Simulation summary

Q: What does DFT (PBEsol) give for Ti4W3IrSi8 (Pm) (at 12 GPa)?
A: The a-axis lattice constant is 5.807 angstrom, the lattice constant b is 3.896 angstrom, the c is 9.443 angstrom, the density ρ is 9.017 g/cc, the mean nearest-neighbor separation is 2.445 angstrom and the minimum distance from Ir to its nearest neighbors is 2.465 angstrom.

Task: estimate the r2SCAN meta-GGA result for ordered W₀.₅Mo₀.₅ (Cmme) (at 12 GPa) (remark: without LO-TO splitting).
Answer: highest Γ-point phonon frequency 276 cm⁻¹

Task: estimate the DFT (PBEsol) result for ZnSiO₃ (Imm2) (uniaxial strain ∥ [100]: +2.4%).
Answer: longest Zn–neighbour distance in the first coordination sphere 2.020 angstrom and ⟨ε⊥⟩ -0.516 %

Task: estimate the DFT (PBE) result for GaAl₂BN₄ (Cm).
Answer: a-axis lattice constant 10.97 angstrom, lattice constant b 3.030 angstrom, c 5.256 angstrom, density ρ 4.078 g/cc, mean nearest-neighbor separation 1.746 angstrom and conventional-cell β 117.3 deg

Task: estimate the SCAN result for Sb₃N₅ (Imm2).
Answer: computed band gap Eg 0.3 eV

Q: What does DFT (PBE) give for Cu₂FeSe₃ (P6̄m2) (remark: not the ground state)?
A: The E_f is 0.0 eV atom⁻¹.

Q: What does DFT (PBE) give for TaNb2Sb3 (Cm)?
A: The density ρ is 9.449 g/cc, the mean nearest-neighbor separation is 2.804 angstrom, the a-axis lattice constant is 12.82 angstrom, the lattice constant b is 3.724 angstrom, the c is 11.27 angstrom and the conventional-cell β is 107.1 deg.

Task: estimate the r2SCAN meta-GGA result for TaIrO₄ (P2₁/c) (at 10 GPa) (remark: doubtful).
Answer: directional harmonic mean hole mass ⟨1/mh*⟩⁻¹ 1.133 m₀